Simulation summary

NiCuAl2 (P4/mmm) (on the lattice of RuCuAl2) was studied in r2SCAN, where its density of states within about 0.2 eV of the Fermi energy equals 0.255 states/eV per atom and its avg. Fermi velocity v_F equals 8.870 10⁵ m/s.
Au was studied in PBEsol, where its electron-phonon resistivity at 300 K equals 2.4 μΩ·cm. Measurements on it find a resistivity of 2.19 μΩ cm (fcc, 273 K).